First-principles data

TaAg in P4/nmm; LDA; DOS near EF (about ±0.2 eV) 0.807 states/eV per atom; ⟨vF⟩ 3.994 10⁵ m/s